| Formula | Space group | System | Method | Result |
|---|---|---|---|---|
| VGe<sub>2</sub> | P6<sub>2</sub>22 | (11-20) surface, d<sub>slab</sub> = 6.3 Å | r²SCAN | average nearest-neighbor distance 2.523 Å; film thickness t from the outermost nuclear positions 4.932 Å; shortest interatomic contact 2.499 Å |
| LaRhPdSbAs | - | thin film exposing the (100) face, ≈9-Å-thick layer with the outermost Rh substituted by Cu, indices in the ordered crystal's lattice basis | r²SCAN | density of states within about 0.2 eV of the Fermi energy 0.392 states/eV per atom |